Simulation summary

Q: What does r2SCAN give for Fr₂AgCmF₆ (Fm-3m)?
A: The calculated E_g is 2.93 eV.